Relaxed structures from a DFT study of these cases:
- an N vacancy with added 2 H near the interface of Si3N4 on the polar faces of GaN
- an N vacancy near the interface of Si3N4 on the polar faces of GaN

They can include metastable forms and reference structures, such as a clean host or a free molecule. Learned potentials proposed many of the starting structures, and made any amorphous part.

A periodic cell (Ga75H23N145Si50, charge +3), relaxed in r2SCAN:
293
Lattice="11.4786 0 0 -0.4415 11.4701 0 -0.2932 -0.2245 23.9293" pbc="T T T"
H 6.992 10.279 0.139
N 10.156 1.226 0.453
N 0.004 6.638 0.548
N 5.208 8.015 0.556
N 9.181 4.367 0.697
N 1.677 0.429 0.835
N 6.997 1.967 0.788
N 3.83 2.716 0.844
N 0.757 3.567 0.847
N 6.138 4.954 0.764
N 8.369 7.178 0.785
N 2.18 8.854 0.812
N 10.533 9.634 0.775
N 4.304 11.111 0.782
N 3.04 5.773 0.857
N 7.394 10.413 1.064
Ga 8.744 2.489 1.274
Ga 4.752 6.218 1.35
Ga 9.258 10.988 1.321
Ga 0.404 1.683 1.367
Ga 5.678 3.158 1.413
Ga 10.943 4.869 1.428
Ga 1.766 7.029 1.351
Ga 10.12 7.858 1.381
Ga 3.947 9.346 1.411
Ga 0.852 10.183 1.396
Ga 6.483 0.331 1.498
Ga 3.353 0.911 1.46
Ga 2.571 4.081 1.47
Ga 7.839 5.489 1.521
H 7.19 9.629 1.715
N 0.36 1.748 3.34
N 8.794 2.512 3.282
N 10.964 4.838 3.345
N 4.819 6.325 3.345
N 1.687 7.093 3.337
N 10.102 7.859 3.313
N 9.223 10.95 3.289
N 6.533 0.219 3.425
N 3.474 0.948 3.409
N 5.652 3.269 3.373
N 2.574 4.013 3.411
N 7.871 5.549 3.414
N 3.925 9.36 3.357
N 0.823 10.125 3.363
N 7.037 8.664 3.466
Ga 5.318 8.111 3.676
Ga 1.68 0.457 3.997
Ga 10.096 1.249 3.998
Ga 7.016 2.018 3.985
Ga 3.899 2.739 4.032
Ga 0.803 3.517 4.003
Ga 9.218 4.27 4.006
Ga 6.103 5.033 4.02
Ga 3.015 5.82 3.961
Ga -0.059 6.605 4.014
Ga 8.326 7.369 3.967
Ga 2.126 8.855 3.996
Ga 10.531 9.658 3.979
Ga 7.46 10.438 4.011
Ga 4.347 11.164 4.046
N 7.006 2.005 5.945
N 9.212 4.286 5.947
N 3.022 5.824 5.929
N 8.346 7.346 5.94
N 2.141 8.873 5.948
N 10.528 9.656 5.936
N 1.69 0.463 5.964
N 10.096 1.242 5.957
N 3.905 2.75 5.979
N 0.808 3.522 5.954
N 6.108 5.066 5.958
N -0.063 6.588 5.957
N 7.461 10.453 5.968
N 4.355 11.145 5.988
H 5.1 8.091 6.145
Ga 6.56 0.233 6.628
Ga 3.437 0.982 6.636
Ga 0.382 1.745 6.641
Ga 8.767 2.505 6.611
Ga 5.671 3.243 6.615
Ga 2.563 4.016 6.613
Ga 10.978 4.795 6.609
Ga 7.891 5.562 6.582
Ga 1.702 7.091 6.607
Ga 10.13 7.882 6.613
Ga 7.223 8.702 6.635
Ga 0.798 10.167 6.633
Ga 9.248 10.949 6.635
Ga 4.735 6.176 6.663
Ga 3.798 9.457 6.67
N 10.99 4.801 8.55
N 7.875 5.576 8.506
N 1.712 7.1 8.536
N 6.988 8.638 8.51
N 6.541 0.209 8.571
N 3.445 0.975 8.578
N 0.388 1.738 8.603
N 8.756 2.506 8.551
N 5.662 3.254 8.551
N 2.575 4.033 8.56
N 4.784 6.307 8.551
N 10.103 7.916 8.552
N 3.892 9.363 8.556
N 0.817 10.154 8.592
N 9.213 10.92 8.58
Ga 9.206 4.309 9.15
Ga 8.341 7.351 9.149
Ga 10.087 1.242 9.222
Ga 6.992 1.997 9.214
Ga 3.892 2.763 9.239
Ga 6.137 5.021 9.188
Ga 2.99 5.808 9.23
Ga -0.062 6.608 9.159
Ga 5.23 8.095 9.165
Ga 7.443 10.428 9.219
Ga 4.317 11.165 9.207
Ga 1.702 0.452 9.302
Ga 0.828 3.524 9.264
Ga 2.116 8.863 9.255
Ga 10.544 9.691 9.311
N 8.335 7.392 11.047
N 9.19 4.354 11.064
N 6.132 4.997 11.12
N -0.067 6.647 11.07
N 5.239 8.059 11.081
N 4.268 11.101 11.124
N 10.056 1.254 11.152
N 6.984 1.974 11.169
N 3.887 2.768 11.183
N 0.82 3.539 11.249
N 2.997 5.813 11.157
N 2.14 8.842 11.193
N 7.422 10.406 11.167
N 1.709 0.436 11.271
N 10.547 9.754 11.327
Ga 6.467 0.17 11.735
Ga 8.767 2.577 11.719
Ga 10.952 4.879 11.676
Ga 7.863 5.634 11.737
Ga 4.788 6.261 11.725
Ga 6.991 8.601 11.726
Ga 5.657 3.227 11.8
Ga 1.664 7.059 11.841
Ga 10.086 7.91 11.753
Ga 3.924 9.294 11.777
Ga 3.476 0.975 11.884
Ga 0.345 1.722 11.871
Ga 2.592 4.06 11.946
Ga 9.121 11.014 11.897
Ga 0.921 10.116 12.033
H 0.211 1.526 13.406
H 3.732 1.124 13.458
N 6.087 0.001 13.559
N 8.934 2.96 13.566
N 10.782 5.21 13.603
N 8.069 5.786 13.646
N 5.001 6.109 13.612
N 9.986 7.832 13.645
N 6.97 8.291 13.607
N 2.933 4.287 13.815
N 1.39 7.134 13.756
N 4.047 8.69 13.754
N 9.015 -0.002 13.942
N 5.564 3.141 13.879
H -0.027 4.545 14.024
N 1.552 9.823 13.971
H 6.535 3.392 14.105
Si 9.137 4.582 14.098
H 4.253 9.626 14.139
Si 8.39 7.428 14.162
Si 5.482 7.615 14.207
Si -0.231 6.846 14.283
Si 4.54 4.657 14.371
H 0.43 2.667 14.473
Si 2.37 8.344 14.495
H 9.31 10.969 14.496
Si 5.588 1.335 14.589
Si 6.948 11.177 14.626
Si 8.821 1.722 14.727
N 0.533 3.407 15.173
N 7.242 1.375 15.292
Si 2.155 3.916 15.284
Si 0.875 10.602 15.265
N 1.498 0.81 15.522
N 10.649 10.644 15.696
N 9.186 4.337 15.765
N 4.636 0.462 15.911
N 10.076 1.843 15.932
N 3.347 2.747 15.865
N 5.677 7.649 15.918
N 8.454 7.864 15.871
N 6.573 10.175 15.935
N -0.405 6.801 16.037
N 4.692 4.84 16.102
Si 10.596 3.468 16.191
N 2.79 8.049 16.185
Si -0.124 0.808 16.293
Si 3 1.182 16.289
H 9.027 5.133 16.367
N 1.931 5.265 16.422
Si 7.021 8.59 16.442
Si 9.786 7.594 16.913
Si 4.36 7.932 16.911
N 1.27 10.031 16.912
Si 5.248 10.864 16.914
Si 4.52 3.347 16.992
H 6.401 2.062 17.066
Si 3.431 5.401 17.213
Si 0.477 5.764 17.174
Si -0.38 10.199 17.313
N 11.052 4.222 17.635
Si 2.498 9.175 17.611
N 4.237 9.58 17.552
N 5.677 2.361 17.728
H 6.785 6.027 17.797
N 2.576 1.354 17.943
N -0.168 0.314 18.023
N 10.282 8.922 17.97
N 9.372 6.461 18.122
N 4.052 6.704 18.119
N 6.838 0.118 18.176
N 3.484 4.012 18.219
N 7.07 8.766 18.161
H 2.017 0.617 18.345
H 8.756 2.138 18.621
N 0.567 6.763 18.623
Si 7.892 5.968 18.762
Si 2.639 2.742 18.937
Si 7.359 10.364 18.873
Si 5.904 1.268 19.143
Si 10.046 3.891 19.063
N 9.623 2.209 19.151
N 8.33 4.417 19.327
Si 10.347 0.691 19.428
Si 10.529 6.534 19.41
N 2.1 8.856 19.358
N 8.952 10.678 19.551
Si 6.468 8.127 19.703
Si 10.089 9.313 19.657
Si 4.249 6.27 19.83
N 4.956 -0.07 19.971
N 1.257 3.033 19.969
Si 1.586 7.274 19.952
N 10.887 4.992 20.106
N 3.76 2.321 20.15
N 5.416 4.907 20.196
N 7.439 6.832 20.226
N 2.542 5.864 20.291
N 4.873 7.928 20.302
N 6.621 9.759 20.314
N 6.364 2.46 20.372
Si 7.1 4.008 20.421
N 9.823 7.808 20.382
N 2.124 0.317 20.526
Si 1.093 4.659 20.617
N -0.049 9.882 20.627
Si 1.694 10.065 20.596
Si 3.753 0.758 20.793
Si 4.87 3.372 20.755
Si 4.725 9.729 20.794
Si 1.116 1.604 21.058
H -0.401 10.712 21.125
N 10.977 0.925 21.152
Si 8.61 7.276 21.442
H 0.141 8.246 21.54
N 0.666 7.371 21.574
N 3.115 9.867 21.71
Si 7.162 10.146 21.896
N 8.363 0.24 22.215
N 7.374 4.243 22.171
N 0.749 4.835 22.335
N 4.514 3.652 22.427
N 9.497 6.004 22.379
N 7.864 8.582 22.406
N 5.503 10.149 22.438
N 4.067 0.955 22.473
Si 9.82 1.241 22.509
N 1.669 2.308 22.544
N 10.127 3.011 22.532
H 5.671 6.128 22.597
H 7.6 0.762 22.674
Si -0.182 6.241 22.655
Si 8.966 4.329 22.844
Si 5.828 4.666 22.942
Si 3.414 2.418 23.048
Si 4.012 10.852 22.957
Si 0.381 3.354 23.053
H 4.403 7.7 23.598
H 1.904 8.634 23.716
H 10.249 9.41 23.684
H 8.532 6.599 23.85
Ga 6.723 7.92 23.795

A periodic cell (Ga75H23N145Si50, charge +2, net moment 1 μB), relaxed in r2SCAN:
293
Lattice="11.4786 0 0 -0.4415 11.4701 0 -0.2932 -0.2245 23.9293" pbc="T T T"
Ga 7.186 8.661 0.139
N 10.191 1.229 0.444
N 0.048 6.641 0.55
N 5.329 8.082 0.638
N 9.191 4.406 0.702
N 1.722 0.438 0.845
N 7.013 1.956 0.818
N 3.855 2.719 0.848
N 0.785 3.585 0.847
N 6.161 4.973 0.771
N 2.235 8.858 0.833
N 10.602 9.639 0.8
N 7.507 10.474 0.844
N 4.325 11.102 0.78
N 3.11 5.796 0.878
N 8.392 7.296 0.852
Ga 8.758 2.497 1.262
Ga 6.554 0.248 1.441
Ga 0.441 1.69 1.355
Ga 5.709 3.166 1.414
Ga 10.964 4.879 1.429
Ga 4.822 6.287 1.369
Ga 1.816 7.035 1.353
Ga 10.186 7.857 1.389
Ga 4.015 9.329 1.44
Ga 0.912 10.188 1.403
Ga 9.312 10.976 1.363
Ga 3.403 0.911 1.471
Ga 2.616 4.101 1.467
Ga 7.853 5.558 1.503
H 7.259 8.682 2.401
N 0.399 1.752 3.336
N 8.824 2.507 3.278
N 10.989 4.839 3.348
N 1.729 7.093 3.342
N 10.168 7.86 3.327
N 9.291 10.956 3.313
N 6.568 0.194 3.393
N 3.516 0.944 3.421
N 5.678 3.277 3.379
N 2.607 4.015 3.409
N 7.898 5.553 3.41
N 4.869 6.356 3.374
N 7.148 8.657 3.406
N 3.984 9.349 3.388
N 0.873 10.127 3.37
Ga 5.361 8.117 3.877
Ga 1.717 0.46 3.999
Ga 10.138 1.265 4.003
Ga 7.035 2.007 3.958
Ga 3.927 2.738 4.037
Ga 0.835 3.52 4
Ga 9.239 4.264 3.999
Ga 6.123 5.041 4.039
Ga 3.058 5.821 3.968
Ga -0.005 6.596 4.025
Ga 8.437 7.317 4.005
Ga 2.17 8.854 4.009
Ga 10.59 9.657 3.997
Ga 7.528 10.489 3.989
Ga 4.383 11.15 4.06
H 5.777 8.285 5.538
N 7.005 1.997 5.931
N 9.21 4.283 5.944
N 2.998 5.786 5.933
N 8.386 7.343 5.94
N 10.542 9.655 5.946
N 7.495 10.458 5.936
N 1.704 0.46 5.969
N 10.111 1.244 5.961
N 3.915 2.731 5.985
N 0.811 3.511 5.954
N 6.088 5.095 5.98
N -0.056 6.576 5.966
N 2.11 8.864 5.956
N 4.364 11.087 6.005
Ga 6.565 0.215 6.612
Ga 3.462 0.952 6.636
Ga 0.395 1.74 6.642
Ga 8.766 2.498 6.6
Ga 5.675 3.256 6.608
Ga 2.57 3.997 6.614
Ga 10.981 4.785 6.606
Ga 7.883 5.561 6.58
Ga 1.708 7.075 6.61
Ga 10.147 7.88 6.618
Ga 7.177 8.686 6.56
Ga 0.809 10.166 6.64
Ga 9.256 10.945 6.626
Ga 4.692 6.261 6.685
Ga 3.804 9.352 6.695
N 8.756 2.5 8.545
N 5.666 3.242 8.55
N 7.875 5.57 8.506
N 1.71 7.091 8.545
N 6.972 8.627 8.464
N 6.543 0.199 8.561
N 3.447 0.97 8.582
N 0.388 1.729 8.607
N 2.572 4.019 8.566
N 10.99 4.792 8.55
N 4.775 6.276 8.596
N 10.103 7.911 8.556
N 3.875 9.367 8.598
N 0.814 10.151 8.602
N 9.21 10.913 8.574
Ga 9.204 4.303 9.143
Ga 8.329 7.353 9.127
Ga 10.084 1.234 9.214
Ga 6.993 1.985 9.204
Ga 3.894 2.756 9.235
Ga 6.135 5.009 9.187
Ga 2.983 5.795 9.239
Ga -0.064 6.6 9.159
Ga 5.22 8.082 9.153
Ga 7.437 10.408 9.195
Ga 4.318 11.16 9.205
Ga 1.706 0.447 9.304
Ga 0.826 3.514 9.263
Ga 2.107 8.855 9.265
Ga 10.541 9.687 9.306
N 8.328 7.39 11.033
N 10.053 1.249 11.147
N 9.188 4.349 11.061
N 6.134 4.988 11.124
N -0.072 6.641 11.071
N 5.237 8.054 11.079
N 4.267 11.101 11.128
N 6.983 1.967 11.165
N 3.886 2.764 11.184
N 2.989 5.806 11.168
N 2.131 8.835 11.204
N 7.417 10.397 11.152
N 1.709 0.434 11.278
N 0.816 3.533 11.252
N 10.543 9.75 11.326
Ga 6.467 0.163 11.729
Ga 8.764 2.573 11.713
Ga 10.949 4.873 11.674
Ga 7.862 5.632 11.729
Ga 4.786 6.256 11.717
Ga 10.079 7.906 11.745
Ga 6.985 8.595 11.719
Ga 5.658 3.222 11.797
Ga 1.658 7.053 11.846
Ga 3.921 9.289 11.768
Ga 3.478 0.972 11.884
Ga 0.34 1.717 11.871
Ga 2.588 4.054 11.947
Ga 9.114 11.008 11.884
Ga 0.916 10.113 12.034
H 0.197 1.525 13.406
H 3.745 1.129 13.461
N 6.085 -0.002 13.554
N 8.93 2.959 13.561
N 10.776 5.21 13.602
N 8.066 5.786 13.639
N 4.996 6.106 13.608
N 9.979 7.831 13.639
N 6.965 8.289 13.602
N 2.925 4.286 13.816
N 1.381 7.133 13.76
N 4.041 8.687 13.751
N 9.009 -0.002 13.937
N 5.559 3.141 13.877
H -0.033 4.545 14.025
N 1.547 9.824 13.972
H 6.528 3.392 14.106
Si 9.132 4.581 14.094
H 4.248 9.624 14.134
Si 8.384 7.428 14.159
Si 5.476 7.614 14.202
Si -0.239 6.847 14.283
Si 4.533 4.656 14.368
H 0.422 2.669 14.474
Si 2.364 8.345 14.494
H 9.306 10.97 14.489
Si 5.578 1.332 14.581
Si 6.943 11.178 14.624
Si 8.815 1.722 14.722
N 0.525 3.408 15.174
N 7.235 1.376 15.286
Si 2.147 3.917 15.285
Si 0.87 10.606 15.264
N 1.495 0.813 15.516
N 10.645 10.649 15.693
N 9.177 4.337 15.762
N 4.63 0.463 15.908
N 10.069 1.845 15.928
N 3.341 2.749 15.863
N 5.67 7.65 15.913
N 8.448 7.863 15.866
N 6.568 10.176 15.931
N -0.415 6.801 16.035
N 4.684 4.843 16.098
Si 10.586 3.47 16.192
N 2.783 8.05 16.182
Si -0.128 0.813 16.291
Si 2.995 1.185 16.288
H 9.012 5.131 16.365
N 1.921 5.267 16.42
Si 7.014 8.59 16.438
Si 9.778 7.595 16.914
Si 4.354 7.933 16.908
N 1.266 10.037 16.908
Si 5.245 10.868 16.913
Si 4.513 3.351 16.991
H 6.396 2.068 17.066
Si 3.422 5.403 17.21
Si 0.468 5.767 17.175
Si -0.385 10.205 17.311
N 4.231 9.582 17.543
N 11.041 4.227 17.634
Si 2.492 9.178 17.609
N 5.672 2.368 17.726
H 6.777 6.044 17.822
N 2.569 1.36 17.939
N -0.17 0.323 18.018
N 10.278 8.925 17.963
N 9.364 6.465 18.125
N 4.044 6.705 18.113
N 6.831 0.125 18.168
N 3.476 4.014 18.213
N 7.067 8.768 18.153
H 2.019 0.62 18.348
H 8.74 2.146 18.633
N 0.559 6.766 18.621
Si 7.887 5.986 18.784
Si 2.639 2.745 18.939
Si 7.354 10.368 18.862
Si 5.893 1.274 19.142
N 9.617 2.217 19.146
Si 10.035 3.901 19.065
N 8.323 4.428 19.335
N 2.089 8.862 19.349
Si 10.342 0.699 19.426
Si 10.521 6.542 19.416
N 8.949 10.686 19.529
Si 6.462 8.135 19.703
Si 10.079 9.318 19.652
Si 4.248 6.273 19.828
Si 1.582 7.28 19.947
N 4.942 -0.065 19.951
N 1.26 3.041 19.97
N 3.769 2.319 20.14
N 10.883 4.997 20.107
N 5.409 4.901 20.179
N 7.438 6.852 20.244
N 2.537 5.87 20.283
N 4.863 7.933 20.283
N 6.615 9.766 20.297
N 6.371 2.461 20.378
Si 7.094 4.021 20.432
N 9.816 7.817 20.378
N 2.116 0.326 20.518
Si 1.092 4.667 20.616
N -0.059 9.894 20.615
Si 1.684 10.072 20.59
Si 3.747 0.756 20.792
Si 4.87 3.371 20.762
Si 4.712 9.733 20.784
N 10.973 0.941 21.149
Si 1.113 1.612 21.06
H -0.411 10.72 21.118
Si 8.601 7.326 21.47
H 0.135 8.252 21.53
N 0.664 7.38 21.564
N 3.095 9.871 21.695
Si 7.153 10.159 21.88
N 8.339 0.295 22.152
N 7.365 4.273 22.176
N 0.753 4.847 22.331
H 7.533 0.902 22.353
N 4.516 3.638 22.429
N 9.499 6.04 22.394
N 7.92 8.661 22.406
N 5.48 10.156 22.39
N 4.058 0.946 22.471
Si 9.813 1.265 22.511
N 1.669 2.314 22.545
N 10.121 3.036 22.537
H 5.534 6.104 22.566
Si -0.177 6.255 22.658
Si 8.96 4.368 22.851
Si 5.802 4.701 22.947
Si 4.008 10.84 22.956
Si 3.422 2.412 23.054
Si 0.385 3.367 23.055
H 4.63 7.763 23.629
H 1.974 8.643 23.738
H 10.295 9.423 23.709
H 8.44 6.747 23.864
H 7.313 10.786 23.903

A periodic cell (Ga75H23N145Si50, charge +2, net moment 1 μB), relaxed in r2SCAN:
293
Lattice="11.4786 0 0 -0.4415 11.4701 0 -0.2932 -0.2245 23.9293" pbc="T T T"
Ga 7.18 8.668 0.168
N 10.167 1.229 0.45
N 0.027 6.644 0.556
N 9.174 4.407 0.705
N 5.315 8.092 0.653
N 1.692 0.444 0.834
N 6.994 1.96 0.813
N 3.834 2.729 0.841
N 0.77 3.589 0.849
N 6.139 4.984 0.78
N 2.195 8.862 0.806
N 10.564 9.639 0.806
N 7.482 10.479 0.85
N 4.302 11.118 0.765
N 3.102 5.81 0.895
N 8.371 7.294 0.866
Ga 8.738 2.497 1.261
Ga 6.531 0.252 1.435
Ga 0.414 1.695 1.357
Ga 5.689 3.169 1.409
Ga 10.947 4.882 1.43
Ga 4.81 6.309 1.404
Ga 1.795 7.042 1.353
Ga 10.159 7.857 1.403
Ga 3.977 9.34 1.406
Ga 0.877 10.194 1.388
Ga 9.279 10.976 1.38
Ga 3.373 0.921 1.453
Ga 2.6 4.112 1.468
Ga 7.837 5.554 1.509
H 6.884 8.548 2.565
N 0.361 1.752 3.337
N 8.805 2.503 3.277
N 10.971 4.84 3.349
N 1.698 7.099 3.344
N 10.114 7.857 3.342
N 3.881 9.411 3.326
N 9.227 10.935 3.331
N 6.544 0.189 3.386
N 3.473 0.973 3.401
N 5.66 3.271 3.372
N 2.581 4.026 3.414
N 7.883 5.545 3.415
N 4.84 6.368 3.412
N 0.81 10.142 3.357
N 6.973 8.604 3.578
Ga 1.685 0.466 3.989
Ga 10.104 1.248 4.007
Ga 7.021 1.998 3.952
Ga 3.906 2.752 4.03
Ga 0.814 3.519 4
Ga 9.227 4.257 4
Ga 6.11 5.033 4.03
Ga 3.038 5.827 3.973
Ga -0.035 6.598 4.028
Ga 8.378 7.313 4.031
Ga 2.108 8.876 3.985
Ga 10.544 9.653 4.003
Ga 7.463 10.446 4.012
Ga 4.343 11.186 4.02
Ga 5.117 8.152 4.081
N 7.029 1.955 5.926
N 9.241 4.257 5.946
N 3.082 5.833 5.95
N 2.1 8.881 5.939
N 1.693 0.463 5.96
N 10.102 1.213 5.965
N 3.917 2.753 5.98
N 0.831 3.514 5.955
N 6.161 4.982 5.966
N -0.024 6.569 5.97
N 8.415 7.309 5.964
N 10.533 9.644 5.953
N 7.446 10.365 5.966
N 4.35 11.19 5.967
H 5.736 7.654 6.329
Ga 3.818 9.448 6.549
Ga 6.571 0.19 6.612
Ga 3.439 0.989 6.628
Ga 0.389 1.737 6.638
Ga 8.776 2.48 6.604
Ga 5.698 3.193 6.606
Ga 2.589 4.023 6.613
Ga 11.001 4.781 6.61
Ga 7.923 5.525 6.588
Ga 1.742 7.088 6.606
Ga 10.167 7.864 6.626
Ga 0.798 10.172 6.636
Ga 9.229 10.911 6.632
Ga 4.829 6.137 6.682
Ga 7.183 8.592 6.668
N 8.768 2.491 8.549
N 5.68 3.227 8.55
N 7.895 5.559 8.515
N 1.734 7.085 8.538
N 3.922 9.336 8.477
N 6.561 0.186 8.561
N 3.457 0.961 8.574
N 0.399 1.727 8.603
N 2.589 4.018 8.564
N 11.006 4.788 8.554
N 4.804 6.272 8.578
N 10.128 7.9 8.565
N 7.027 8.624 8.56
N 0.832 10.146 8.595
N 9.226 10.905 8.582
Ga 5.251 8.076 9.149
Ga 10.098 1.227 9.217
Ga 7.005 1.972 9.209
Ga 3.908 2.746 9.234
Ga 9.223 4.291 9.151
Ga 6.158 4.994 9.195
Ga 3.01 5.793 9.229
Ga -0.037 6.594 9.162
Ga 8.367 7.333 9.162
Ga 2.149 8.853 9.224
Ga 7.461 10.409 9.224
Ga 4.332 11.134 9.17
Ga 1.716 0.443 9.297
Ga 0.843 3.511 9.262
Ga 10.56 9.678 9.309
N 9.202 4.34 11.067
N 6.146 4.981 11.128
N -0.055 6.634 11.074
N 8.35 7.375 11.06
N 5.246 8.048 11.073
N 4.279 11.084 11.1
N 10.066 1.242 11.15
N 6.994 1.959 11.168
N 3.898 2.757 11.181
N 0.829 3.528 11.25
N 3.006 5.801 11.159
N 2.154 8.833 11.175
N 7.433 10.396 11.175
N 1.719 0.428 11.267
N 10.558 9.744 11.329
Ga 6.472 0.155 11.727
Ga 8.777 2.564 11.718
Ga 10.963 4.868 11.679
Ga 7.875 5.62 11.741
Ga 4.799 6.25 11.717
Ga 6.999 8.588 11.719
Ga 5.667 3.213 11.8
Ga 1.677 7.052 11.836
Ga 10.099 7.9 11.756
Ga 3.934 9.281 11.765
Ga 3.49 0.96 11.867
Ga 0.355 1.711 11.87
Ga 2.6 4.049 11.943
Ga 9.13 11.004 11.897
Ga 0.934 10.106 12.02
H 3.743 1.11 13.444
H 0.215 1.521 13.405
N 6.084 -0.002 13.553
N 8.938 2.955 13.565
N 10.784 5.206 13.607
N 5.001 6.104 13.608
N 9.986 7.828 13.647
N 6.97 8.284 13.603
N 8.071 5.78 13.65
N 4.047 8.686 13.747
N 2.927 4.287 13.814
N 1.389 7.135 13.753
N 9.014 -0.004 13.944
N 5.56 3.138 13.879
H -0.027 4.542 14.031
N 1.552 9.824 13.965
H 6.53 3.391 14.109
Si 9.139 4.576 14.1
H 4.255 9.623 14.129
Si 8.389 7.424 14.162
Si 5.481 7.611 14.203
Si -0.231 6.844 14.286
Si 4.534 4.655 14.368
H 0.425 2.664 14.48
Si 2.369 8.346 14.49
H 9.308 10.968 14.501
Si 5.583 1.332 14.584
Si 6.944 11.176 14.622
Si 8.819 1.719 14.726
N 0.527 3.404 15.179
N 7.238 1.374 15.286
Si 2.148 3.918 15.284
Si 0.872 10.603 15.258
N 1.496 0.81 15.515
N 10.646 10.647 15.691
N 9.18 4.332 15.768
N 4.631 0.466 15.908
N 10.072 1.842 15.932
N 3.342 2.75 15.86
N 5.671 7.65 15.914
N 8.449 7.864 15.869
N 6.567 10.177 15.931
N -0.413 6.801 16.038
N 4.683 4.845 16.098
Si 10.59 3.466 16.199
N 2.785 8.051 16.178
Si -0.124 0.81 16.291
Si 2.994 1.187 16.287
H 9.014 5.127 16.369
N 1.919 5.27 16.418
Si 7.015 8.591 16.44
Si 9.778 7.595 16.916
Si 4.354 7.935 16.907
N 1.266 10.034 16.903
Si 5.244 10.869 16.914
Si 4.51 3.354 16.991
H 6.395 2.073 17.067
Si 3.42 5.407 17.208
Si 0.466 5.766 17.18
Si -0.384 10.202 17.31
N 4.23 9.583 17.543
N 11.042 4.227 17.639
Si 2.491 9.178 17.608
N 5.67 2.372 17.727
H 6.774 6.045 17.823
N 2.562 1.366 17.936
N -0.17 0.32 18.018
N 10.277 8.925 17.965
N 9.36 6.466 18.128
N 4.04 6.709 18.112
N 6.828 0.128 18.169
N 3.47 4.019 18.21
N 7.062 8.77 18.154
H 2.011 0.627 18.345
H 8.736 2.149 18.629
N 0.553 6.766 18.625
Si 7.882 5.988 18.787
Si 2.631 2.752 18.936
Si 7.349 10.37 18.865
Si 5.889 1.278 19.143
N 9.614 2.219 19.141
Si 10.03 3.903 19.069
N 8.317 4.431 19.341
N 2.082 8.865 19.347
Si 10.337 0.7 19.424
Si 10.514 6.545 19.421
N 8.945 10.688 19.526
Si 6.454 8.138 19.704
Si 10.073 9.32 19.653
Si 4.241 6.277 19.828
N 4.934 -0.058 19.947
N 1.252 3.047 19.969
Si 1.575 7.284 19.951
N 3.761 2.327 20.136
N 10.874 5 20.111
N 5.402 4.907 20.179
N 7.429 6.856 20.246
N 2.531 5.875 20.287
N 4.854 7.938 20.283
N 6.609 9.768 20.299
N 6.363 2.466 20.38
Si 7.084 4.028 20.437
N 9.805 7.821 20.382
N 2.105 0.333 20.511
Si 1.085 4.672 20.62
N -0.066 9.897 20.615
Si 1.675 10.08 20.585
Si 3.736 0.764 20.784
Si 4.862 3.378 20.762
Si 4.703 9.739 20.782
N 10.962 0.944 21.15
Si 1.102 1.617 21.058
H -0.418 10.722 21.12
Si 8.589 7.33 21.476
H 0.126 8.257 21.532
N 0.653 7.383 21.568
N 3.085 9.88 21.688
Si 7.139 10.158 21.886
N 8.328 0.294 22.153
N 7.348 4.282 22.182
H 7.521 0.903 22.348
N 0.741 4.851 22.336
N 4.501 3.649 22.428
N 9.485 6.042 22.397
N 7.903 8.661 22.417
N 5.466 10.165 22.386
N 4.045 0.958 22.463
Si 9.799 1.265 22.513
N 1.655 2.32 22.543
N 10.106 3.038 22.539
H 5.519 6.116 22.569
Si -0.192 6.258 22.662
Si 8.944 4.371 22.855
Si 3.995 10.853 22.947
Si 3.406 2.423 23.048
Si 5.783 4.713 22.954
Si 0.37 3.37 23.057
H 4.639 7.751 23.636
H 1.916 8.633 23.711
H 10.239 9.418 23.715
H 8.414 6.75 23.874
H 7.292 10.786 23.906
